| Compound | Space group | Case | experimental value | Functional | Remark | Result |
|---|---|---|---|---|---|---|
| Pd3Zn2O8 | C2/m | - | - | PBEsol | doubtful | effective mass of electrons 0.88 mₑ |
| Sn2Ge3Si3 | Amm2 | neutral Sn vacancy, 32-atom cell | - | r²SCAN | - | average outward displacement of the defect's nearest neighbors -0.747 Å; displacement d_max of the most displaced host atom 2.443 Å |
| Cs2RbMnO4 | Imm2 | - | - | HSE06 | - | average volume per atom 23.2 Å^3/atom |
| Cu2HPS4 | P1 | - | - | r²SCAN | - | bulk modulus B0 50 GPa |
| orpiment (arsenious sulfide) | - | - | band gap 2.6 eV (orpiment, approximate) | HSE06+D3(BJ) | - | theoretical width of the largest electronic gap close to EF 2.755 eV; theoretical E_LUMO − E_HOMO 2.755 eV |
| ScPdSi | P31m | Ta replacing Sc, 1 of 9 replaced | - | GAM | - | average DOS within approximately ±0.4 eV of the Fermi level 0.548 states/eV per atom |
| Cr2HfZrN4 | R3m | - | - | r²SCAN | - | average DOS within approximately ±0.4 eV of the Fermi level 0.256 states/eV per atom; DOS spin polarization near EF -2.04 %; largest atomic spin magnetic moment 2.570 μB |
| beta-uranium disilicide | P6/mmm | (11-20)-oriented surface, 6.0 Å thick film | - | r²SCAN | - | net spin moment 0.82 μB per atom |
| CaScHf2N4 | Imma | (110)-oriented surface, 4.6 Å thick film | - | r²SCAN | - | theoretical band gap Eg 0.00 eV |
| Cu3AsS4 | I-42m | Pt replacing As, 1 of 4 replaced | - | r2SCAN+rVV10 | - | average DOS within approximately ±0.4 eV of the Fermi level 0.277 states/eV per atom |
| K2NiF4-type Ba2ZrO4 | - | Ga replacing Zr, 1 of 5 replaced | - | r²SCAN | - | total spin magnetic moment of the cell 1 μB; largest atomic spin magnetic moment 0.121 μB |
| ordered In0.8Ga0.2As | I-4 | (100)-oriented surface, 14.2 Å thick film | - | MACE-MPA-0 (machine-learned potential) | - | specific surface energy 0.70 J m⁻² |
| ordered La2TiN2Te0.5S1.5 | Amm2 | - | - | HSE06 | - | theoretical band gap Eg 1.26 eV |
| Zr4CuC2N | R-3m | neutral N-on-C antisite defect, pure-element reservoirs, 32-atom supercell | - | r²SCAN | doubtful: the cells may differ in a second way, such as a distortion that only some of them made, so their differences needn't come from the stated change | defect formation energy -1.94 eV |
| Li3NbO4 (trilithium niobate) | I4/mmm | (100)-oriented surface, 10.2 Å thick film | - | optB88-vdW | - | ionization energy 6.56 eV |
| Mg2CdS3 | Fdd2 | (010)-oriented surface, 18.1 Å thick film | - | HSE06 | - | average nearest-neighbor distance ⟨dNN⟩ 2.438 Å; separation of the film's two opposite outermost atomic planes 16.39 Å; minimum atomic pair distance r_min 2.360 Å |
| In2AlBSb4 | P1 | neutral vacancy on the B sublattice, 32-atom simulation cell | - | HISS | - | average DOS within approximately ±0.4 eV of the Fermi level 0.128 states/eV per atom |
| Ga2S2Te | I4_1md | Au replacing Ga, 1 of 12 replaced | - | r²SCAN | - | lattice parameter a 7.158 Å; c lattice constant 10.27 Å; mean distance between the dopant and its 4 nearest neighbours 2.544 Å; volume change per atom 0.869 % |
| ordered Sc0.6Ga0.4N | Immm | (010)-oriented surface, 8.9 Å thick film | - | MACE-MPA-0 (machine-learned potential) | - | specific surface energy 1.02 J m⁻² |
| PbHgZn2Te4 | Pmm2 | - | - | r²SCAN | - | theoretical width of the largest electronic gap close to EF 0.835 eV; theoretical E_LUMO − E_HOMO 0.835 eV |
| L12 PtNi3 | - | - | - | OFR2 | doubtful: the average over energy may be far from the value at the Fermi level itself, and can even change the other way | DOS spin polarization near EF -55.06 % |
| AgPSe | Pnma | - | - | PBEsol | without LO-TO splitting | highest phonon wavenumber at q = 0 (without LO–TO splitting) 424 cm⁻¹ |
| TaWS4 | Pmmn | Nb replacing Ta, 1 of 4 replaced | - | PBEsol+DMFT | - | maximum dynamically screened moment of a d shell in the paramagnetic state 0.154 μB; largest instantaneous d-electron local moment 1.685 μB |
| Z-phase TaCrN | P4/nmm | - | - | HISS | - | average DOS within approximately ±0.4 eV of the Fermi level 0.256 states/eV per atom |